- ruthenium (Ru) (space group No. 194), pair of substitutional titanium (replacing ruthenium) and interstitial carbon atoms, 96 atoms in the defect-free supercell: r²SCAN Ti–C distance in the lowest-energy configuration found 2.07 Å
- TS of the ligand exchange Ti(CH3)Cl3(g) + Si2H6(g) → TiHCl3(g) + CH3SiH2SiH3(g), singlet-state reaction: ωB97X-D3(BJ) length of the Ti-C bond being cleaved 2.24 Å, MBO(Ti–C) for the breaking bond 0.69, length of the Si-H bond being cleaved 1.60 Å, MBO(Si–H) for the breaking bond 0.48, forming Ti–H bond length 1.81 Å, BO_Mayer(Ti–H) of the forming bond 0.41